Computed values

Task: estimate the DFT (PBEsol) result for tetragonal Mo₂IrSi₃ (P4/mmm) (remark: without LO-TO splitting).
Answer: highest optical phonon frequency at Γ 374 1/cm

Task: estimate the DFT-LDA result for monoclinic GaCl₂I (C2/m) (at 4.5 GPa) (remark: without LO-TO splitting).
Answer: highest optical phonon frequency at Γ 427 1/cm

Task: estimate the DFT (PBEsol) result for monoclinic ordered Ga₀.₂Al₀.₈Sb (Cm) (remark: without LO-TO splitting).
Answer: highest optical phonon frequency at Γ 318 1/cm

Q: What does DFT (r2SCAN) give for orthorhombic CaCd₂Zn₂Te₅ (Imm2) (remark: without LO-TO splitting)?
A: The highest optical phonon frequency at Γ is 238 1/cm.